Relaxed structures from a DFT study of Ru substituting for Si at the (101) twin boundary in C54 TiSi2

They can include metastable forms and reference structures, such as a clean host or a free molecule. Learned potentials proposed many of the starting structures, and made any amorphous part.

A periodic cell (RuSi111Ti56), relaxed in r2SCAN with the first 20 atoms held:
168
Lattice="8.228 4.885 0 -8.228 4.885 0 0 0 28.9399" pbc="T T T"
Si 2.457 2.661 0
Ti -3.067 2.868 0
Si -0.41 2.869 0
Si -6.571 5.103 0
Si 1.657 5.103 0
Si -3.704 5.312 0
Ti -1.047 5.31 0
Si 4.524 5.312 0
Ti 7.181 5.31 0
Si 2.457 7.546 0
Ti -3.067 7.753 0
Si -0.41 7.754 0
Ti 1.037 1.695 1.979
Ti -5.151 4.137 1.979
Ti 3.077 4.137 1.979
Ti 1.037 6.58 1.979
Ti 1.037 1.695 26.961
Ti -5.151 4.137 26.961
Ti 3.077 4.137 26.961
Ti 1.037 6.58 26.961
Si 0.289 4.135 2.039
Si -4.405 6.577 2.038
Si 3.823 6.578 2.039
Si 0.29 9.019 2.039
Si -1.76 1.704 2.069
Si -2.357 4.147 2.069
Si 5.872 4.147 2.066
Si -1.76 6.59 2.069
Si -0.311 0.541 4.129
Si -3.812 2.983 4.132
Ti -1.033 2.983 4.132
Si 1.756 2.953 4.09
Si 4.419 2.983 4.129
Si -5.876 5.393 4.092
Ti -3.085 5.423 4.132
Si -0.309 5.427 4.128
Si 2.352 5.394 4.091
Ti 5.141 5.42 4.127
Si 1.759 7.836 4.094
Ti -1.034 7.866 4.134
Si -2.36 1.819 6.2
Si 0.303 1.801 6.19
Si -4.414 4.245 6.212
Ti 1.026 4.239 6.173
Si 3.795 4.243 6.195
Si -1.758 4.267 6.212
Si 6.476 4.264 6.205
Ti -5.153 6.682 6.172
Si -2.373 6.708 6.211
Si 0.308 6.685 6.198
Ti 3.089 6.681 6.166
Ti 1.024 9.126 6.17
Si 2.367 7.946 8.242
Ti -1.029 0.65 8.289
Si 2.398 3.043 8.288
Ti -3.086 3.084 8.288
Si -0.298 3.099 8.257
Ti 5.127 3.093 8.298
Si -6.464 5.504 8.259
Si -3.822 5.536 8.337
Ti -1.031 5.541 8.299
Si 1.75 5.504 8.252
Si 4.416 5.537 8.26
Si -0.316 7.972 8.281
Ti 0.988 1.909 10.328
Ti -5.139 4.305 10.328
Si 0.3 4.374 10.333
Ti 3.093 4.432 10.343
Ti 1.056 6.798 10.336
Si 3.844 6.807 10.341
Si 0.299 9.218 10.349
Si -1.761 1.942 10.371
Si -2.365 4.386 10.366
Si 5.873 4.38 10.386
Ru -4.649 6.835 10.379
Si -1.918 6.819 10.382
Si -0.269 0.755 12.444
Si -3.824 3.197 12.442
Si 1.791 3.189 12.384
Si 4.425 3.198 12.385
Si -5.832 5.642 12.389
Si 2.368 5.643 12.423
Si -0.284 5.65 12.42
Si 1.762 8.082 12.409
Ti -1.026 3.202 12.482
Ti -3.064 5.636 12.502
Ti 5.156 5.651 12.495
Ti -1.032 8.085 12.48
Si 0.4 2.034 14.483
Ti 3.063 2.035 14.478
Si -2.433 2.229 14.48
Ti -7.177 4.477 14.471
Si -4.518 4.475 14.471
Ti 1.059 4.468 14.467
Si 3.729 4.471 14.458
Si -1.64 4.674 14.471
Si 6.562 4.667 14.473
Si 0.412 6.913 14.476
Ti 3.077 6.918 14.48
Si -2.456 7.13 14.475
Si -0.29 0.763 16.513
Si -3.82 3.205 16.517
Ti -1.035 3.203 16.467
Si 1.758 3.195 16.546
Si 4.41 3.209 16.515
Si -5.869 5.638 16.547
Ti -3.071 5.647 16.451
Si -0.287 5.646 16.513
Si 2.367 5.631 16.54
Ti 5.157 5.648 16.468
Ti -1.031 8.088 16.465
Si 1.763 8.077 16.541
Si -1.757 1.941 18.576
Ti 1.033 1.916 18.608
Ti -5.142 4.359 18.608
Si -2.352 4.385 18.572
Si 0.309 4.356 18.606
Ti 3.088 4.359 18.609
Si 5.879 4.383 18.574
Si -4.417 6.798 18.603
Si -1.756 6.826 18.572
Ti 1.035 6.801 18.605
Si 3.811 6.8 18.604
Si 0.311 9.241 18.605
Ti -1.024 0.651 20.654
Ti -3.084 3.095 20.652
Si -0.308 3.092 20.674
Si 2.365 3.075 20.682
Ti 5.145 3.094 20.652
Si -6.473 5.518 20.682
Si -3.801 5.535 20.673
Ti -1.026 5.536 20.652
Si 1.754 5.518 20.681
Si 4.427 5.535 20.674
Si -0.308 7.977 20.673
Si 2.365 7.96 20.682
Si -2.36 1.823 22.736
Si 0.313 1.807 22.745
Si -4.423 4.249 22.744
Si 3.805 4.249 22.744
Si -1.75 4.266 22.737
Si 6.478 4.266 22.738
Si -2.36 6.708 22.737
Si 0.312 6.692 22.745
Ti 1.029 4.248 22.767
Ti -5.14 6.69 22.768
Ti 3.088 6.69 22.767
Ti 1.029 9.133 22.767
Si -0.305 0.542 24.812
Si -3.807 2.985 24.812
Ti -1.029 2.982 24.811
Si 1.761 2.956 24.846
Si 4.421 2.985 24.812
Si -5.873 5.398 24.847
Ti -3.083 5.425 24.81
Si -0.305 5.427 24.812
Si 2.355 5.398 24.847
Ti 5.145 5.425 24.81
Si 1.761 7.841 24.846
Ti -1.029 7.867 24.811
Si -1.758 1.706 26.873
Si -2.354 4.149 26.872
Si 0.29 4.136 26.902
Si 5.873 4.149 26.872
Si -4.404 6.578 26.902
Si -1.759 6.591 26.873
Si 3.825 6.578 26.902
Si 0.29 9.021 26.902

A slab (RuSi111Ti56), relaxed in r2SCAN with the first 20 atoms held:
168
Lattice="8.228 4.885 0 -8.228 4.885 0 0 0 39.89" pbc="T T F"
Ti 1.039 1.684 16.907
Ti -5.15 4.126 16.907
Ti 3.078 4.126 16.907
Ti 1.039 6.569 16.907
Si 2.454 2.659 18.899
Ti -3.07 2.854 18.903
Si -0.406 2.855 18.904
Si -6.565 5.101 18.899
Si 1.663 5.101 18.899
Si -3.705 5.297 18.904
Ti -1.041 5.296 18.903
Si 4.523 5.297 18.904
Ti 7.187 5.296 18.903
Si 2.454 7.544 18.899
Ti -3.07 7.739 18.903
Si -0.406 7.74 18.904
Ti 1.041 1.681 20.889
Ti -5.151 4.123 20.889
Ti 3.077 4.123 20.889
Ti 1.041 6.566 20.889
Si 4.501 3.252 6.142
Si -0.382 0.81 6.357
Si 1.538 3.758 6.383
Ti 5.243 5.636 6.449
Si 2.648 5.878 6.439
Ti -0.983 3.22 6.502
Ti -3.083 5.654 6.514
Si -0.373 5.683 6.505
Ti -1.067 8.115 6.513
Ru 2.65 1.699 6.581
Si -3.626 3.188 6.551
Si -6.726 4.256 6.593
Ti 1.072 6.894 8.391
Si -1.747 1.896 8.531
Ti 1.028 1.933 8.506
Ti -5.088 4.317 8.542
Ti 3.088 4.309 8.48
Si 5.841 4.34 8.519
Si -1.784 6.793 8.533
Si 3.806 6.765 8.502
Si -2.308 4.337 8.554
Si 0.311 4.41 8.555
Si -4.34 6.736 8.607
Si 0.219 9.267 8.652
Ti -1.038 0.632 10.625
Ti -3.079 3.068 10.623
Si -0.298 3.073 10.641
Si 2.369 3.085 10.606
Ti 5.145 3.066 10.607
Si -6.458 5.536 10.621
Ti -1.032 5.517 10.621
Si 1.752 5.548 10.559
Si 4.403 5.509 10.613
Si 2.379 7.978 10.618
Si -3.815 5.496 10.662
Si -0.293 7.948 10.654
Si -2.368 1.805 12.699
Si 0.314 1.8 12.705
Si -4.427 4.231 12.716
Si -1.746 4.247 12.701
Ti 1.037 4.245 12.69
Si 3.809 4.237 12.692
Si 6.481 4.248 12.703
Ti -5.142 6.681 12.704
Si -2.362 6.69 12.701
Si 0.32 6.678 12.71
Ti 3.085 6.673 12.698
Ti 1.032 9.122 12.706
Si -0.304 0.525 14.766
Si 1.757 2.949 14.789
Si -3.807 2.964 14.772
Ti -1.031 2.964 14.772
Si 4.418 2.966 14.768
Si -5.872 5.39 14.794
Ti -3.081 5.407 14.771
Si -0.305 5.408 14.77
Si 2.359 5.387 14.79
Ti 5.147 5.405 14.769
Ti -1.029 7.849 14.768
Si 1.763 7.833 14.794
Si -1.756 1.691 16.836
Si -2.354 4.134 16.836
Si 5.873 4.134 16.835
Si -1.757 6.577 16.835
Si 0.293 4.123 16.863
Si -4.403 6.566 16.862
Si 3.824 6.565 16.864
Si 0.292 9.008 16.862
Si 0.291 4.122 20.943
Si -4.402 6.564 20.943
Si 3.826 6.564 20.943
Si 0.291 9.007 20.944
Si -1.756 1.69 20.973
Si -2.354 4.132 20.973
Si 5.874 4.132 20.973
Si -1.757 6.575 20.972
Si -0.306 0.525 23.038
Si 1.76 2.939 23.003
Si -3.806 2.968 23.038
Ti -1.03 2.966 23.039
Si 4.422 2.967 23.037
Si -5.871 5.382 23.004
Ti -3.08 5.408 23.04
Si -0.305 5.409 23.036
Si 2.357 5.381 23.004
Ti 5.146 5.408 23.038
Ti -1.029 7.849 23.038
Si 1.762 7.825 23.003
Si -2.361 1.805 25.115
Si 0.313 1.788 25.108
Si -4.418 4.233 25.109
Si -1.748 4.249 25.119
Ti 1.033 4.226 25.084
Si 3.806 4.23 25.108
Si 6.476 4.249 25.113
Ti -5.141 6.672 25.085
Si -2.363 6.691 25.119
Si 0.314 6.67 25.103
Ti 3.087 6.672 25.085
Ti 1.032 9.113 25.084
Ti -1.032 0.629 27.203
Ti -3.086 3.075 27.2
Si -0.308 3.071 27.18
Si 2.375 3.061 27.174
Ti 5.149 3.077 27.21
Si -6.472 5.503 27.167
Si -3.804 5.52 27.191
Ti -1.027 5.521 27.211
Si 1.75 5.495 27.17
Si 4.429 5.512 27.182
Si 2.365 7.941 27.168
Si -0.321 7.953 27.162
Ti -5.147 4.34 29.244
Ti 1.033 6.77 29.24
Si 3.805 6.772 29.235
Si 0.302 9.197 29.203
Si -1.759 1.929 29.283
Ti 1.039 1.892 29.251
Si 0.297 4.33 29.258
Ti 3.082 4.333 29.258
Si -2.356 4.366 29.28
Si 5.853 4.38 29.309
Si -4.393 6.787 29.272
Si -1.737 6.83 29.321
Si -0.197 0.724 31.192
Si -3.881 3.177 31.291
Si 1.771 3.165 31.341
Si -5.863 5.619 31.322
Si -0.302 5.637 31.335
Si 2.321 5.608 31.314
Si 1.739 8.05 31.314
Ti -1.04 3.153 31.425
Si 4.459 3.173 31.404
Ti -3.079 5.587 31.386
Ti 5.127 5.655 31.423
Ti -1.048 8.107 31.5
Si 3.643 4.477 33.319
Si 6.902 5.424 33.299
Ti 3.057 2.011 33.401
Si -2.737 2.567 33.44
Ti -7.16 4.476 33.359
Si -4.592 4.477 33.369
Ti 1.065 4.487 33.387
Si -1.493 4.691 33.446
Si 0.341 6.925 33.394
Ti 2.979 6.91 33.378
Si 0.529 2.089 33.506
Si -2.58 6.864 33.534

A slab (RuSi111Ti56, net moment 0.7 μB), relaxed in r2SCAN with the first 20 atoms held:
168
Lattice="8.228 4.885 0 -8.228 4.885 0 0 0 39.89" pbc="T T F"
Ti 1.039 1.684 16.907
Ti -5.15 4.126 16.907
Ti 3.078 4.126 16.907
Ti 1.039 6.569 16.907
Si 2.454 2.659 18.899
Ti -3.07 2.854 18.903
Si -0.406 2.855 18.904
Si -6.565 5.101 18.899
Si 1.663 5.101 18.899
Si -3.705 5.297 18.904
Ti -1.041 5.296 18.903
Si 4.523 5.297 18.904
Ti 7.187 5.296 18.903
Si 2.454 7.544 18.899
Ti -3.07 7.739 18.903
Si -0.406 7.74 18.904
Ti 1.041 1.681 20.889
Ti -5.151 4.123 20.889
Ti 3.077 4.123 20.889
Ti 1.041 6.566 20.889
Si -5.646 5.581 6.353
Si -0.524 5.703 6.379
Si 2.739 6.17 6.446
Si 1.499 8.294 6.443
Si -0.333 0.769 6.491
Si -3.635 3.206 6.52
Ti -1.066 3.205 6.527
Ti -3.055 5.625 6.484
Ti 5.254 5.639 6.506
Ti -1.062 8.102 6.498
Si 4.588 3.207 6.57
Si 1.329 4.149 6.588
Ti 1.052 1.946 8.393
Ti -5.146 4.312 8.507
Ti 3.104 4.38 8.471
Si -4.457 6.784 8.482
Si -1.767 6.78 8.542
Ti 1.043 6.762 8.468
Si 0.306 9.248 8.549
Si -1.735 1.894 8.569
Si -2.361 4.349 8.562
Si 5.911 4.338 8.569
Si 3.882 6.788 8.593
Si 0.2 4.335 8.693
Ti -1.028 0.617 10.64
Ti -3.079 3.071 10.636
Si 2.377 3.103 10.587
Ti 5.148 3.064 10.622
Si -3.832 5.519 10.615
Ti -1.033 5.509 10.629
Si 1.763 5.537 10.613
Si -6.487 5.552 10.574
Si -0.293 7.947 10.628
Si 2.359 7.974 10.616
Si -0.297 3.044 10.683
Si 4.426 5.503 10.651
Si -2.361 1.794 12.706
Si 0.324 1.79 12.72
Si -4.42 4.241 12.692
Si -1.752 4.241 12.707
Ti 1.036 4.235 12.7
Si 3.802 4.234 12.7
Si 6.481 4.234 12.705
Ti -5.146 6.682 12.694
Si -2.371 6.685 12.701
Si 0.312 6.679 12.702
Ti 3.088 6.68 12.704
Ti 1.031 9.126 12.692
Si -0.305 0.518 14.772
Si 1.763 2.947 14.793
Si -3.811 2.966 14.766
Ti -1.029 2.961 14.774
Si 4.42 2.964 14.766
Si -5.87 5.389 14.787
Ti -3.083 5.405 14.773
Si -0.304 5.406 14.766
Si 2.357 5.389 14.791
Ti 5.145 5.405 14.773
Ti -1.03 7.845 14.773
Si 1.759 7.832 14.787
Si -1.758 1.69 16.836
Si -2.354 4.133 16.836
Si 5.874 4.132 16.835
Si -1.757 6.575 16.837
Si 0.292 4.123 16.862
Si -4.403 6.565 16.863
Si 3.825 6.566 16.862
Si 0.293 9.008 16.864
Si 0.291 4.121 20.943
Si -4.402 6.564 20.944
Si 3.826 6.564 20.943
Si 0.291 9.007 20.944
Si -1.756 1.69 20.973
Si -2.355 4.133 20.972
Si 5.874 4.133 20.972
Si -1.757 6.575 20.973
Si -0.303 0.527 23.039
Si 1.759 2.94 23.004
Si -3.806 2.967 23.038
Ti -1.031 2.966 23.039
Si 4.422 2.968 23.038
Si -5.872 5.381 23.006
Ti -3.08 5.407 23.038
Si -0.306 5.41 23.039
Si 2.356 5.382 23.004
Ti 5.148 5.408 23.038
Si 1.76 7.823 23.003
Ti -1.029 7.851 23.037
Si -2.364 1.81 25.117
Si 0.306 1.791 25.112
Si -4.428 4.229 25.104
Ti 1.031 4.229 25.087
Si 3.804 4.233 25.105
Si 6.477 4.25 25.11
Si -1.746 4.251 25.118
Ti -5.143 6.675 25.088
Si -2.36 6.694 25.11
Si 0.313 6.672 25.107
Ti 3.083 6.671 25.086
Ti 1.028 9.112 25.082
Ti -1.025 0.629 27.191
Ti -3.083 3.08 27.212
Si -0.294 3.076 27.2
Si 2.36 3.063 27.175
Ti 5.154 3.072 27.203
Si -6.471 5.497 27.161
Si -3.794 5.514 27.159
Ti -1.037 5.519 27.213
Si 1.742 5.509 27.175
Si 4.425 5.516 27.178
Si 2.368 7.941 27.168
Si -0.315 7.953 27.179
Ti 1.039 1.89 29.24
Ti -5.143 4.337 29.238
Si -4.402 6.767 29.199
Si 0.294 9.218 29.23
Si -1.748 1.914 29.265
Si 0.277 4.339 29.339
Ti 3.077 4.345 29.259
Si -2.359 4.387 29.333
Si 5.873 4.366 29.284
Ti 1.025 6.781 29.257
Si 3.811 6.78 29.261
Si -1.687 6.795 29.359
Si 4.313 3.187 31.19
Si -0.164 0.742 31.276
Si -3.841 3.192 31.341
Si 1.738 3.194 31.317
Si -5.825 5.641 31.309
Si 2.18 5.638 31.327
Si 1.802 8.094 31.31
Ti -1.069 3.074 31.406
Ti 5.162 5.608 31.417
Ru -0.495 5.559 31.469
Ti -3.066 5.675 31.491
Ti -1.043 8.175 31.451
Si 0.457 7.021 33.209
Si -2.824 7.986 33.318
Ti 3.047 2.042 33.367
Si 0.484 2.08 33.387
Ti -7.037 4.535 33.391
Ti 0.954 4.523 33.385
Si 6.907 5.14 33.406
Ti 3.019 6.965 33.388
Si -2.682 2.296 33.471
Si -4.345 4.486 33.453
Si 3.512 4.573 33.466
Si -1.607 4.46 33.58

A slab (RuSi111Ti56), relaxed in r2SCAN with the first 20 atoms held:
168
Lattice="8.228 4.885 0 -8.228 4.885 0 0 0 39.89" pbc="T T F"
Ti 1.039 1.684 16.907
Ti -5.15 4.126 16.907
Ti 3.078 4.126 16.907
Ti 1.039 6.569 16.907
Si 2.454 2.659 18.899
Ti -3.07 2.854 18.903
Si -0.406 2.855 18.904
Si -6.565 5.101 18.899
Si 1.663 5.101 18.899
Si -3.705 5.297 18.904
Ti -1.041 5.296 18.903
Si 4.523 5.297 18.904
Ti 7.187 5.296 18.903
Si 2.454 7.544 18.899
Ti -3.07 7.739 18.903
Si -0.406 7.74 18.904
Ti 1.041 1.681 20.889
Ti -5.151 4.123 20.889
Ti 3.077 4.123 20.889
Ti 1.041 6.566 20.889
Si -5.646 5.58 6.353
Si -0.523 5.703 6.38
Si 2.739 6.17 6.447
Si 1.499 8.293 6.443
Si -0.333 0.768 6.491
Si -3.635 3.206 6.519
Ti -1.066 3.205 6.527
Ti -3.054 5.625 6.485
Ti 5.254 5.639 6.506
Ti -1.062 8.102 6.499
Si 4.588 3.207 6.57
Si 1.329 4.148 6.587
Ti 1.052 1.946 8.392
Ti -5.146 4.311 8.507
Ti 3.104 4.38 8.47
Si -4.457 6.784 8.482
Si -1.767 6.78 8.542
Ti 1.043 6.762 8.468
Si 0.306 9.248 8.549
Si -1.735 1.894 8.569
Si -2.361 4.349 8.563
Si 5.911 4.338 8.57
Si 3.882 6.788 8.593
Si 0.201 4.335 8.693
Ti -1.028 0.617 10.64
Ti -3.079 3.071 10.636
Si 2.378 3.103 10.587
Ti 5.148 3.064 10.622
Si -3.832 5.519 10.614
Ti -1.033 5.509 10.629
Si 1.763 5.537 10.613
Si -6.487 5.552 10.574
Si -0.293 7.947 10.628
Si 2.359 7.974 10.617
Si -0.297 3.044 10.683
Si 4.426 5.503 10.651
Si -2.361 1.794 12.706
Si 0.324 1.79 12.72
Si -4.42 4.241 12.692
Si -1.752 4.241 12.707
Ti 1.036 4.235 12.7
Si 3.802 4.234 12.7
Si 6.481 4.234 12.705
Ti -5.146 6.682 12.694
Si -2.371 6.684 12.701
Si 0.312 6.679 12.702
Ti 3.089 6.68 12.704
Ti 1.031 9.127 12.692
Si -0.305 0.518 14.772
Si 1.763 2.947 14.793
Si -3.811 2.966 14.766
Ti -1.029 2.961 14.774
Si 4.42 2.964 14.767
Si -5.87 5.389 14.787
Ti -3.082 5.405 14.773
Si -0.304 5.406 14.767
Si 2.357 5.389 14.791
Ti 5.145 5.405 14.773
Ti -1.03 7.845 14.774
Si 1.76 7.832 14.787
Si -1.757 1.69 16.836
Si -2.355 4.133 16.836
Si 5.874 4.132 16.836
Si -1.756 6.575 16.837
Si 0.293 4.123 16.862
Si -4.403 6.565 16.863
Si 3.825 6.566 16.862
Si 0.293 9.008 16.864
Si 0.291 4.122 20.944
Si -4.402 6.564 20.943
Si 3.826 6.563 20.943
Si 0.292 9.006 20.944
Si -1.756 1.69 20.972
Si -2.354 4.132 20.972
Si 5.873 4.132 20.972
Si -1.756 6.575 20.973
Si -0.305 0.525 23.037
Si 1.761 2.941 23.004
Si -3.806 2.966 23.037
Ti -1.031 2.964 23.037
Si 4.422 2.967 23.038
Si -5.871 5.383 23.004
Ti -3.081 5.407 23.036
Si -0.305 5.41 23.038
Si 2.358 5.383 23.005
Ti 5.148 5.408 23.038
Si 1.76 7.825 23.004
Ti -1.03 7.851 23.038
Si -2.364 1.803 25.117
Si 0.313 1.789 25.104
Si -4.423 4.23 25.103
Si -1.751 4.249 25.111
Ti 1.032 4.231 25.089
Si 3.809 4.232 25.107
Si 6.483 4.25 25.116
Ti -5.143 6.673 25.087
Si -2.36 6.69 25.111
Si 0.313 6.676 25.108
Ti 3.086 6.671 25.089
Ti 1.033 9.116 25.086
Ti -1.031 0.637 27.212
Ti -3.082 3.067 27.206
Si -0.316 3.07 27.171
Si 2.365 3.066 27.172
Ti 5.145 3.074 27.198
Si -6.478 5.508 27.172
Si -3.798 5.508 27.166
Ti -1.028 5.514 27.197
Si 1.751 5.509 27.171
Si 4.422 5.513 27.19
Si -0.309 7.961 27.177
Si 2.372 7.95 27.175
Si 0.299 4.33 29.232
Si -4.41 6.764 29.224
Si 0.303 9.225 29.244
Si -1.746 1.94 29.334
Ti 1.039 1.899 29.258
Ti -5.146 4.335 29.257
Ti 3.086 4.333 29.272
Si -2.375 4.368 29.278
Si 5.863 4.362 29.288
Si -1.766 6.811 29.274
Ti 1.043 6.784 29.254
Si 3.83 6.776 29.273
Si -0.214 5.653 31.231
Si -0.305 0.797 31.33
Si 4.345 3.124 31.278
Si 1.789 3.176 31.35
Si -5.916 5.606 31.328
Si -3.804 3.152 31.384
Ti -3.137 5.59 31.351
Si 2.394 5.608 31.364
Ti 5.147 5.583 31.412
Si 1.752 8.049 31.352
Ti -1.022 8.091 31.385
Ti -1.068 3.281 31.503
Si -4.602 4.457 33.337
Si -1.495 5.523 33.293
Ru -2.64 7.859 33.306
Ti 3.09 2.038 33.369
Si 0.39 2.067 33.38
Ti -7.241 4.488 33.383
Ti 1.073 4.499 33.371
Ti 2.987 6.904 33.435
Si -2.65 2.266 33.452
Si 6.698 5.035 33.507
Si 0.386 6.965 33.531
Si 3.733 4.522 33.741
